With LAK, we obtain for ZrSi$_{7}$C$_{5}$Ge$_{3}$ (Pm) a density of states within about 0.4 eV of the Fermi energy of 0.099 states/eV per atom. Calculations on AgMg (R-3m) with MACE-MPA-0 (machine-learned potential) (remark: without LO-TO splitting) yield a top zone-centre optical mode of 214 cm-1. Calculations on hexagonal NiSb (+1.5% biaxial strain in the (0001) plane) with GGA-PBEsol yield a density of states within about 0.2 eV of the Fermi energy of 0.627 states/eV per atom and an average Fermi velocity of 5.809 10⁵ m/s. With PET-OMat-S (machine-learned potential), we obtain for H$_{2}$PbCo$_{2}$As$_{2}$O$_{10}$ (C2/m) a V/N of 11.3 Å³ per atom. Calculations on BaCo$_{2}$PAs (I4mm) with SevenNet-0 (machine-learned potential) yield a Voigt–Reuss–Hill shear modulus of 27.63 GPa, an isotropic Young's modulus in the Voigt–Reuss–Hill (VRH) scheme of 73.86 GPa, a stiffness matrix element C11 of 129.7 GPa, a stiffness matrix element C12 of 50.58 GPa, a stiffness matrix element C13 of 61.82 GPa and a stiffness matrix element C33 of 83.08 GPa. With r²SCAN, we obtain for ordered Zr$_{0.5}$Ti$_{0.5}$Ta$_{2}$Si$_{6}$ (P2) a theoretical density of 7.544 g cm⁻³, a mean nearest-neighbour (NN) spacing of 2.563 Å, an a of 4.796 Å, a cell parameter along the b axis of 6.613 Å, a c lattice constant of 8.327 Å and an angle between the a and c axes of the conventional cell of 90.09 degrees. With GGA-PBEsol, we obtain for TaNbCN (P3m1) a lowest q = 0 optical phonon frequency ν$_{opt}$ (minus sign if imaginary) of 157.2 cm-1. With GGA-PBEsol, we obtain for ordered Mg$_{0.25}$Cd$_{0.5}$Zn$_{0.25}$S (Pm) (-1.2% biaxial strain in the (001) plane) a static dielectric constant of 8.5. With PBE+SOC, we obtain for a 2D sheet of GaSe (+3% uniaxial strain in its plane, at right angles to a shortest lattice vector) a calculated smallest valence-to-conduction band gap at the same k-point of 1.626 eV. Calculations on Ba$_{2}$SrZr$_{3}$O$_{9}$ (Amm2) with r²SCAN yield a conduction-band effective mass of 0.54 m_0. Calculations on TiWO$_{5}$ (Pmn2$_{1}$) (+0.5% biaxial strain in the (001) plane) with GGA-PBEsol yield a V/N of 13.2 Å³ per atom. With GGA-PBEsol, we obtain for GeSi2P4 (P21/m) a shortest bond length from P to its first coordination sphere of 2.233 Å and a longest P bond length in the first coordination shell of 2.359 Å.